Nb10Se3O (space group #38)
functional: MACE-MPA-0 (machine-learned potential)
remark: doubtful: it includes the strain energy of another functional's geometry
mixing energy relative to Nb5O2 and Nb5Se2 in the I4/mmm structure: 47.19 meV per atom

Nb10SeO3 (space group #38)
functional: HSE06+D3(BJ)
remark: doubtful: the cell and its end members may not have kept one structure
mixing energy relative to Nb5O2 and Nb5Se2 in the I4/mmm structure: 93.32 meV per atom